Calculated properties

## interstitial C at the (131) TB in C54-type TiSi2, most stable interstitial site, one solute atom per 0.73 nm², with a the shortest axis and c the longest
r2SCAN results
remark: not checked against measurements
segregation energy from an interstitial site in bulk TiSi2 (negative if bound): -1.28 eV

## interstitial O at the coincidence interface of C54 TiSi2(001) with Si-terminated 3C-SiC(111), most stable interstitial site, one solute atom per 0.59 nm², matched at 3:7 surface cells, rotated by 10.7°, SiC strained by 1.6% and 1%, with a the shortest axis and c the longest
r2SCAN results
remark: not checked against measurements; an idealized interface, with no sites tried inside the SiC
segregation energy from an interstitial site in bulk TiSi2 (negative if bound): -2.46 eV